First-principles data

Within DFT-HSE06, Y3ScAl4O12 (Pm) is found to have a Debye temperature derived from elastic moduli of 760.1 K.
Within optB86b-vdW, Pt4Fe3Si (I4/mmm) (remark: doubtful: it includes the strain energy of another functional's geometry) is found to have a formation energy from the elements of -0.26 eV/atom.
Within DFT-HSE06, Sr2HfTiO6 (I4/m) (+1.5% shear strain between [001] and [110]) is found to have an average electron effective mass of 0.71 m_e.
Within DFT-PBEsol, GaFe6Ge (P4/mmm) is found to have an orbital magnetic moment of the most magnetic element of 0.058 μB, a Voigt-Reuss-Hill Poisson ratio ν_VRH of 0.322, a longitudinal wave velocity of the polycrystalline aggregate of 6.104 km s⁻¹, a transverse wave speed cT in a polycrystalline solid of 3.128 km s⁻¹ and a Debye temperature derived from elastic moduli of 460.8 K.
Within DFT-r2SCAN, SrBaGeS4 (P21/m) (uniaxial strain ∥ [100]: -0.8%) is found to have an atomic volume of 26.7 Å³ per atom.
Ba2IrN6 (Fm-3m) (on the lattice of Ba2IrO6) was studied in SCAN, where its density of states within about 0.2 eV of the Fermi energy equals 1.213 states/eV per atom.
Si3GeC2 (Cmc21) was studied in DFT-HSE06, where its unit cell dimension a equals 10.02 angstrom, its cell parameter along the b axis equals 5.763 angstrom, its c-axis length equals 5.449 angstrom, its ρ_calc equals 3.821 g/cm³, its nearest-neighbor distance averaged over all atoms equals 1.985 angstrom and its shortest bond length from C to its first coordination sphere equals 1.914 angstrom.
Within DFT-PBEsol, Be2SnPbSb4 (I-4) is found to have a calculated Eg of 0.00 eV.
chalcopyrite InAgSe2 (under uniaxial strain of +2.4% in the [001] direction, other dimensions fixed) was studied in DFT-HSE06, where its strong-absorption onset (α = 10 μm⁻¹) equals 2.497 eV, its reflectance (589 nm) equals 21.61 %, its n(589 nm) equals 2.698, its extinction coefficient κ (λ = 589 nm) equals 0.304, its n(193 nm) equals 2.195 and its extinction coefficient κ (λ = 193 nm) equals 1.453. When unstrained InAgSe2 (chalcopyrite, I-42d) is measured, the refractive index is 2.62 (at 10600 nm).
Within SCAN, Sc3As2Se (P-3m1) (uniaxial strain ∥ [11-20]: +1.5%) is found to have a calculated Eg of 0.00 eV.
Within rev-vdW-DF2, rhombohedral graphite (C) (R-3m) (uniaxial strain ∥ [1-100]: +1.2%) is found to have a unit cell dimension a of 2.487 angstrom, a c-axis length of 9.983 angstrom, a ρ_calc of 2.255 g/cm³, a nearest-neighbor distance averaged over all atoms of 1.427 angstrom, a shortest bond length from C to its first coordination sphere of 1.427 angstrom and a distance from C to its farthest first-shell neighbor of 1.438 angstrom. In the lab, unstrained C (phase not stated) shows a density of 2.27 g/cm³. In the lab, unstrained C (rhombohedral graphite, R-3m) shows a = 2.461, c = 10.072 Å.
Mn3Ge (P63/mmc) (uniaxial strain ∥ [1-100]: +2.4%) was studied in PBEsol+DMFT, where its largest persistent d-electron local moment in the paramagnet equals 1.652 μB and its highest instantaneous on-site magnetic moment of the d electrons equals 2.483 μB.
Within DFT-r2SCAN, AuCa2O2I (R-3m) is found to have an atomic volume of 21.6 Å³ per atom.
Within DFT-PBEsol, FeCs2F5 (P4/mmm) is found to have an atomic volume of 21.3 Å³ per atom.
Within optB86b-vdW, C8H6N2O2S4 (P-1) (external pressure of 1 GPa) is found to have an average electron effective mass of 0.89 m_e.
Within DFT-r2SCAN, NdAs2O4Cl (P4/mmm) is found to have a formation energy from the elements of -1.83 eV/atom.
Ca3CuN2O (P4/mmm) was studied in DFT-HSE06, where its lowest q = 0 optical phonon frequency ν_opt (minus sign if imaginary) equals 136.0 cm⁻¹.
Within DFT-r2SCAN, TaLaMg2O6 (R-3) is found to have a GH of 82.18 GPa, a modulus of elasticity (Hill average) of 210.8 GPa, a second-order elastic constant C11 of 284.4 GPa, a second-order elastic constant C12 of 115.2 GPa and a second-order elastic constant C13 of 94.10 GPa.
CF4 (C2/c) was studied in rVV10, where its lowest q = 0 optical phonon frequency ν_opt (minus sign if imaginary) equals 37.39 cm⁻¹.
Within DFT (LDA), Pb2FeHfO6 (Fm-3m) (remark: doubtful: it includes the strain energy of another functional's geometry) is found to have a formation energy from the elements of -2.27 eV/atom.
Within TASK, BiMgKI6 (P312) (external pressure of 3 GPa) is found to have a calculated direct band gap of 3.762 eV.
Ba8LaYS10 (P4) was studied in DFT-r2SCAN, where its ρ_calc equals 4.458 g/cm³, its nearest-neighbor distance averaged over all atoms equals 2.981 angstrom, its unit cell dimension a equals 9.873 angstrom, its c-axis length equals 6.294 angstrom and its average distance from the S site to its first coordination shell equals 3.089 angstrom.
A 2D form of Al2SeS was studied in DFT-PBEsol, where its E_vac − E_CBM equals 4.04 eV.
Within DFT-r2SCAN, MgNbCu4 (F-43m) is found to have a calculated Eg of 0.00 eV.
Within DFT-PBEsol, Ni7Ir (Fm-3m) is found to have a bulk modulus B of 242 GPa.
Within DFT (LDA), C5H8F4N2O (C2/c) (+0.75% isotropic strain within the (001) plane) is found to have a calculated direct band gap of 3.978 eV.
C14H18Br2N2Pd (P-1) was studied in HSE06+D3(BJ), where its calculated Eg equals 3.70 eV.
Cs2NiBrCl5 (I4mm) was studied in PET-OMat-S (machine-learned potential), where its lowest q = 0 optical phonon frequency ν_opt (minus sign if imaginary) equals 44.21 cm⁻¹.
Within BLYP, Al2ZnTa (P4/mmm) is found to have a formation energy from the elements of -0.14 eV/atom.
zincblende BeS (F-43m) (-2% isotropic strain within the (001) plane) was studied in LDA (VWN), where its hole effective mass (harmonic mean over directions) equals 0.451 m_e.
Within r2SCAN+rVV10, SnPbO3 (C2/m) is found to have a shortest Pb–X distance (X any atom) of 2.256 angstrom.
Nb3ZrO6 (R-3) was studied in DFT-HSE06, where its atomic volume equals 13.9 Å³ per atom.